Computed values

Al3AsInN3 (space group R3m), ε_biax = +1.5% in the (0001) plane
functional: MACE-MPA-0 (machine-learned potential)
remark: without LO-TO splitting
highest-frequency Γ mode without LO–TO splitting: 710 cm^-1

IrMnTaTi (space group F-43m)
functional: AM05
E_f: -0.5 eV/atom

GaSi3Y4 (space group Cm)
functional: r2SCAN meta-GGA
lowest ω_opt(Γ) (< 0 if imaginary): 111.8 cm^-1

Cs2Rb2AuBr3 (space group Cmmm)
functional: DD-PBE0+SOC
calculated band-gap energy: 5.2 eV

Na2LaBiS4 (space group P2/m)
functional: DFT (PBEsol)
incompressibility: 42 GPa

Al4Ni5Ta (space group P4/mmm)
functional: DFT (PBEsol)
density ρ: 7.971 g/cm3
avg. NN distance rNN: 2.487 angstrom
unit cell dimension a: 2.825 angstrom
unit cell dimension c: 15.21 angstrom
first-shell ⟨d⟩ at the Ni site: 2.660 angstrom

AuGa2In (space group P4/mmm), in the AuInSn2 lattice
functional: WC
remark: doubtful
avg. Fermi velocity vF: 8.011 10⁵ m/s

AsHf2Ti2 (space group P-3m1)
functional: MGGAC
density of states within about 0.2 eV of the Fermi energy: 0.613 states/eV per atom

Al2C3GaZr6 (space group C2/m)
functional: HSE06 hybrid DFT
E_f: -0.8 eV/atom

yttrium niobate (space group P2/c)
functional: SevenNet-0+D3(BJ) (machine-learned potential)
shear modulus (VRH average): 59.70 GPa
Young's modulus (Voigt–Reuss–Hill average): 157.5 GPa
highest Γ-point phonon frequency of the simulation cell: 769.5 cm^-1
VRH Poisson's ratio: 0.319
polycrystalline longitudinal sound velocity: 6.400 km s⁻¹
aggregate shear-wave velocity VS: 3.300 km s⁻¹

Br6CsI (space group R-3m)
functional: r2SCAN meta-GGA
remark: without LO-TO splitting
highest-frequency Γ mode without LO–TO splitting: 190 cm^-1

Ag2In3 (space group P-3m1)
functional: HSE06 hybrid DFT
E_f: 0.0 eV/atom

hexagonal zinc sulfide, -0.8% strain applied along the [11-20] axis
functional: DFT (PBEsol)
calculated minimum direct band gap: 2.131 eV
experiment: unstrained ZnS (2H, P63mc): band gap 3.91 eV (2 K, gap at Gamma)

NiAs-type aluminum arsenide (space group P6_3/mmc), ε_biax = -1.2% in the (0001) plane
functional: r2SCAN-L
density of states within about 0.2 eV of the Fermi energy: 0.207 states/eV per atom
avg. Fermi velocity vF: 6.038 10⁵ m/s
elastic strain energy: 2.442 meV/atom
half-trace of the in-plane stress tensor (compression negative): -1.621 GPa

Ge3Se4Sn (space group P3m1)
functional: HSE06 hybrid DFT
calculated band-gap energy: 0.4 eV

Ag3SbTe4 (space group I-42m)
functional: r2SCAN meta-GGA
V/N: 33 Å3/atom